{"compound": "trigonal Ge3BrI5", "space_group": "P3m1, no. 156", "system": "V_Ge[0] (site 3 of 3), 36-site supercell", "method": "rVV10", "mean outward shift of the defect site's first shell of neighbours [Å]": -0.084, "largest shift of a host atom [Å]": 0.126}
{"compound": "Ti3Co3GeSi2", "space_group": "P31m", "system": "neutral Ge-on-Si antisite, 27-atom cell", "method": "GGA-PBE", "mean outward shift of the defect site's first shell of neighbours [Å]": 0.039, "largest shift of a host atom [Å]": 0.058}
{"compound": "NbW2MoSe8", "space_group": "Pmm2", "system": "neutral Se-on-W antisite (site 1 of 2), 24-atom cell", "method": "PBE+D3(BJ)", "mean outward shift of the defect site's first shell of neighbours [Å]": 0.121, "largest shift of a host atom [Å]": 0.188}
{"compound": "hexagonal Mg5ZnO6", "space_group": "P-6m2, no. 187", "system": "V_O[0] (site 1 of 4), 36-site supercell", "method": "r²SCAN", "mean outward shift of the defect site's first shell of neighbours [Å]": 0.017, "largest shift of a host atom [Å]": 0.054}